Calculated properties

copper silver oxide CuAg2O [C2/m, no. 12] | MACE-MPA-0 (machine-learned potential) | Voigt–Reuss–Hill shear modulus 26.95 GPa | aggregate Young's modulus Y (VRH) 73.78 GPa | highest zone-center phonon frequency of the computed cell 392.0 cm^-1 | mixing energy relative to Ag3O and Cu3O in the P-31m structure 4.937 meV per atom | Voigt-Reuss-Hill Poisson ratio ν_VRH 0.369 | longitudinal wave velocity of the polycrystalline aggregate 3.868 km/s
Y2RhAuAl4 [Amm2] | PET-OMAD-S (machine-learned potential) | Voigt–Reuss–Hill shear modulus 50.21 GPa | aggregate Young's modulus Y (VRH) 128.0 GPa | Voigt-Reuss-Hill Poisson ratio ν_VRH 0.274 | longitudinal wave velocity of the polycrystalline aggregate 4.976 km/s | aggregate shear-wave velocity VS 2.775 km/s | θD^el 346.9 K